Computed values

Crystal, Space group, System, experiment, Functional, Remark, Result
Al5 O12 Sc3, No. 230, -, -, r2SCAN, -, calculated bandgap 4.53 eV
HfZr3N4, R-3m, -, -, PBEsol, -, calculated bandgap 0.00 eV
ordered Mg0.25Cd0.25Zn0.5O, No. 121, -, -, HSE06, -, calculated min. direct gap 2.48 eV; density 5.35 g/cm3; energy above the lowest-energy combination of other phases 53 meV atom⁻¹
Se3 Y4, No. 65, -, -, r2SCAN, -, V/N 26.0 Å³ per atom
GST-124 (GeSb2Te4), No. 166, -, "density = 6.467 g/cm³ (stable, layered, calculated from lattice parameters)", HSE06+D3, -, calculated min. direct gap 0.18 eV; density 6.78 g/cm3; energy above the lowest-energy combination of other phases 0 meV atom⁻¹
Gd1 I6 K3, No. 14, -, -, r2SCAN, -, bulk modulus B 11 GPa
SrMg2Pd, Cmcm, -, -, r2SCAN, -, "ρ(300 K) for 8 nm × 8 nm wire (r2SCAN, SOC-corrected where applicable) 20.3 micro-ohm cm; Drude relaxation time at 300 K 14.2 fs; phonon contribution to the resistivity at 77 K from Ziman's formula with the r2SCAN functional and any spin-orbit coupling (SOC) correction 2.94 micro-ohm cm; r2SCAN plasma frequency 4.53 eV; temperature coefficient of the phonon-limited resistivity at 300 K (r2SCAN, with any spin-orbit correction) 0.357 % per K; resistivity anisotropy ρ_max/ρ_min (r2SCAN, with any spin-orbit correction) 2.29"
Fe1 V1, No. 227, (111) face, -, r2SCAN, -, surface energy σ 2.43 J/m2
TiSn2O4, P42/mbc, -, -, PBEsol, without LO-TO splitting, maximum zone-center phonon frequency (no LO-TO splitting) 640 1/cm
Ag1 In5 S4 Te4, No. 111, -, -, r²SCAN+rVV10, -, density 5.21 g/cm3; energy above the lowest-energy combination of other phases 55 meV atom⁻¹; cohesive energy 3.26 eV atom⁻¹
tetragonal Nb4N3, -, -, -, r²SCAN+rVV10, -, rigidity modulus 160 GPa; elastic modulus 409 GPa
Mg6GaGe2, Immm, (015) surface, -, r²SCAN+rVV10, -, surface energy σ 0.86 J/m2